At the r²SCAN level, cubic purple plague (Fm$\bar{3}$m, #225) (fluorite-type structure, in tension along [100], other stresses relaxed) shows a true tensile stress σ at ε = 15% of 10.9 GPa.
According to GGA-PBEsol, Ta (Im-3m) (under a constant hydrostatic pressure of 8 GPa, in tension along [100], other stresses relaxed, stress and strain counted from the hydrostatic state) has a true tensile stress σ at ε = 1% of 1.77 GPa, a true tensile stress σ at ε = 2.5% of 4.39 GPa, a true tensile stress σ at ε = 5% of 8.21 GPa, a true tensile stress σ at ε = 7.5% of 11.2 GPa, a true tensile stress σ at ε = 10% of 13.8 GPa and a true tensile stress σ at ε = 12.5% of 15.8 GPa.
At the GGA-PBEsol level, cubic copper (Fm$\bar{3}$m, #225) (in tension along [100], other stresses relaxed) (remark: past the first instability in r2SCAN) shows a true tensile stress σ at ε = 25% of 25.7 GPa, a true tensile stress σ at ε = 27.5% of 27.1 GPa, a true tensile stress σ at ε = 30% of 28.1 GPa, a true tensile stress σ at ε = 32.5% of 28.8 GPa, a true tensile stress σ at ε = 35% of 29.2 GPa and a true tensile stress σ at ε = 37.5% of 29.4 GPa.
At the RPBE level, cubic rhodium (Fm$\bar{3}$m, #225) (under a constant hydrostatic tension of 2 GPa, in tension along [100], other stresses relaxed, stress and strain counted from the hydrostatic state) (remark: past the first instability in r2SCAN) shows a true tensile stress σ at ε = 27.5% of 30.5 GPa, a true tensile stress σ at ε = 30% of 30.6 GPa, a true tensile stress σ at ε = 32.5% of 30.4 GPa and a true tensile stress σ at ε = 35% of 29.9 GPa.
According to GGA-PBEsol, cubic ruthenium monosilicide (Pm$\bar{3}$m, #221) (in tension along [110], other stresses relaxed) (remark: past the first instability in r2SCAN) has a true tensile stress σ at ε = 22.5% of 34.4 GPa, a true tensile stress σ at ε = 25% of 34.6 GPa, a true tensile stress σ at ε = 27.5% of 34.4 GPa, a true tensile stress σ at ε = 30% of 33.9 GPa and a true tensile stress σ at ε = 32.5% of 33.2 GPa.
At the r²SCAN level, cubic ruthenium aluminide (Pm$\bar{3}$m, #221) (in tension along [221], other stresses relaxed) (remark: run without spin, though a magnetic state lies lower at the highest stress; past the first instability in r2SCAN) shows a true tensile stress σ at ε = 15% of 26.2 GPa, a true tensile stress σ at ε = 17.5% of 27.0 GPa, a true tensile stress σ at ε = 20% of 26.9 GPa and a true tensile stress σ at ε = 22.5% of 26.3 GPa.
At the GGA-PBEsol level, hexagonal gallium nitride (P6$_3$mc, #186) (wurtzite structure, in uniaxial strain normal to (10-10), lateral lattice held) shows a true tensile stress σ at ε = 16.4% of 35.9 GPa, a true tensile stress σ at ε = 18% of 35.4 GPa and a true tensile stress σ at ε = 21% of 28.4 GPa.
At the GGA-PBEsol level, hexagonal tantalum nitride (P$\bar{6}$m2, #187) (WC-type structure, in tension along [10-11], other stresses relaxed) shows a true tensile stress σ at ε = 12.5% of 38.5 GPa, a true tensile stress σ at ε = 13.8% of 37.0 GPa and a true tensile stress σ at ε = 15% of 35.6 GPa.
At the rev-vdW-DF2 level, hexagonal carbon (P6$_3$/mmc, #194) (graphitic structure, in tension along [0001], other stresses relaxed) shows a true tensile stress σ at ε = 15% of 2.21 GPa, a true tensile stress σ at ε = 17.5% of 2.20 GPa, a true tensile stress σ at ε = 20% of 2.15 GPa and a true tensile stress σ at ε = 22.5% of 2.07 GPa.
According to r²SCAN, an ordered alloy with Be substituting for 1 of 8 Ga atoms in gallium arsenide (F$\bar{4}$3m, #216) (neutral Ga7BeAs8 cell of symmetry F-43m, in tension along [111], other stresses relaxed) has a true tensile stress σ at ε = 13.1% of 12.5 GPa, a true tensile stress σ at ε = 13.7% of 12.6 GPa, a true tensile stress σ at ε = 15% of 12.4 GPa and a true tensile stress σ at ε = 17.5% of 11.9 GPa.
According to r²SCAN, cubic molybdenum (Im$\bar{3}$m, #229) (under a constant hydrostatic pressure of 8 GPa, in tension along [100], other stresses relaxed, stress and strain counted from the hydrostatic state) has a true tensile stress σ at ε = 1% of 4.25 GPa, a true tensile stress σ at ε = 2.5% of 10.3 GPa, a true tensile stress σ at ε = 5% of 19.3 GPa, a true tensile stress σ at ε = 7.5% of 26.4 GPa, a true tensile stress σ at ε = 10% of 31.5 GPa and a true tensile stress σ at ε = 12.5% of 33.7 GPa.
At the GGA-PBEsol level, Ir (Fm-3m) (in tension along [100], other stresses relaxed) (remark: past the first instability in r2SCAN) shows a true tensile stress σ at ε = 27.5% of 52.9 GPa, a true tensile stress σ at ε = 30% of 52.3 GPa and a true tensile stress σ at ε = 32.5% of 51.1 GPa.